WC gives neutral antisite Te on the Pt sublattice in a sheet of PtTeCl$_{2}$ (cell size N$_{atoms}$ = 32) an electron affinity (EA) of 5.0 eV.
DFT (PBEsol) gives a (10$\bar{1}$0)-oriented surface of Mg$_{3}$N$_{2}$ in P6$_{3}$/mmc (6.0 Å thin film) an electron affinity (EA) of 3.0 eV.
DFT (r2SCAN) gives a (11$\bar{2}$0)-oriented surface of LaHfSbO$_{6}$ in P312 (5.4 Å thin film) an electron affinity (EA) of 3.9 eV.
MS0 predicts that a (100)-oriented surface of CuGa$_{2}$AsTe$_{2}$ in I$\bar{4}$m2 (4.2 Å thin film) has an electron affinity (EA) of 3.8 eV.
HSE06@PBE predicts that a two-dimensional (2D) nanosheet of BiSb$_{3}$Se$_{4}$Te$_{2}$ in Cm (N = 3 layers) (remark: doubtful) has an electron affinity (EA) of 4.6 eV.
DFT (r2SCAN) gives a (100)-oriented surface of Ra$_{2}$TeF$_{2}$ in I4/mmm (8.9 Å thin film) an electron affinity (EA) of 1.5 eV.
r2SCAN+D3(BJ) predicts that a sheet of CuSe2Cl in P21/c (3 layers) has an electron affinity (EA) of 4.9 eV.
DFT (PBEsol) predicts that the (11-20) surface of rhombohedral BaBiO3 in R-3 (9.3 Å film) has an electron affinity (EA) of 4.7 eV.